| Compound | Space group | System | Functional | Mean distance to the closest neighbouring atom [angstrom] | Vertical distance between the film's topmost and bottommost nuclei [angstrom] | Minimum atomic pair distance r_min [angstrom] |
|---|---|---|---|---|---|---|
| MoP | P-6m2 | (11-20) surface, 8.1 Å film | DFT-PBE | 2.423 | 6.751 | 2.390 |
| rock-salt LuS | Fm-3m | (001) surface, 10.6 Å film | DFT-PBEsol | 2.622 | 8.401 | 2.571 |
| SnSiO4(010) slab | Cmmm, orthorhombic | film 9.7 angstroms in thickness | DFT-PBEsol | 1.848 | 8.765 | 1.725 |
| InGaAlAs3 | P3m1 | (11-20) surface, 4.1 Å film | DFT-PBEsol | 2.443 | 2.853 | 2.404 |